First-principles data

When Sc₄Cr₂O₉ [P3̄c1] is calculated with r2SCAN+U, the rigidity modulus is 93.2 GPa and the elastic modulus is 242 GPa.
When the (2 0 3̄) face of Ba₄UN₄ [C2/m] is calculated with r2SCAN, the specific surface energy is 0.3 J/m^2.